Computed values

1. Σ29 (423)[11-2] symmetrical tilt grain boundary in face-centered cubic rhodium: r2SCAN (remark: not checked against measurements) work of separation per unit area 3.79 J/m2
2. aqueous species Zn(C2H5O7P2)(H2O)4⁻, octahedral, singlet, ligand bound by 2 phosphoryl O, protonated at alcohol O and phosphoryl O; ligand, in any protonation state: 1-hydroxyethane-1,1-diphosphonate: ωB97M-V/SMD//B3LYP-D4 with 12 explicit outer waters net IAO charge on the outer-sphere waters -0.26 e
3. α-cristobalite SiO2(101) slab bearing 4.9 single silanols (≡Si-OH) per square nanometer of surface, band of the scissor of CH2 bonded to C and Si (one mode per cell) at the reacting site after the step O-H* + Si(nPr)(OMe)3 → O-Si(nPr)(OMe)2* + MeOH, cell covering 1.6 square nanometres: r2SCAN+rVV10 (remark: such values missed their lab check in r2SCAN+rVV10; the product may have lower forms) harmonic vibrational frequency 1432 cm-1, harmonic frequency with H replaced by D 1049 cm-1
4. fcc Cu(110) with 8.3 O atoms per nm², deposited at random and annealed, mean of 2 samples, 108 Å² surface cell: r2SCAN + Boltzmann transport (remark: this method missed its lab check) non-specularity 1 − p of electron scattering (0 if specular) 0.423, excess resistivity × film thickness per surface, thick-film limit, mean over current directions 5.57 μΩ cm nm, surface-scattering contribution to the resistivity–thickness product per surface, thick-film limit, current along [1-10] 5.07 μΩ cm nm, surface-scattering contribution to the resistivity–thickness product per surface, thick-film limit, current along [001] 6.08 μΩ cm nm